First-principles data

r2SCAN meta-GGA predicts that SrMgZn2H7F (Amm2) (remark: doubtful: the cell and its end members may not have kept one structure) has an energy relative to the composition-weighted average of SrMgZn2F8 and SrMgZn2H8 in their Cmmm forms of -10.58 meV/atom.
PET-MAD-S 1.6+D3(BJ) (machine-learned potential) gives SrMgZn2H4F4 (Cmmm) (remark: doubtful: the cell and its end members may not have kept one structure) an energy relative to the composition-weighted average of SrMgZn2F8 and SrMgZn2H8 in their Cmmm forms of -9.820 meV/atom.